Calculated properties

Crystal	Space group	System	Method	Calculated Eg [eV]
CaPd2Sn	C2/m, no. 12	-	LDA	0.0
Ga7As3Sb4	R3m, no. 160	using the In7As3Sb4 cell parameters	HSE06	0.0
KN3	R-3m, no. 166	strained +4.5% in shear between [1-100] and [11-20]	HSE06	5.4
Zn4SSe3	P-43m, no. 215	-	HSE06	2.6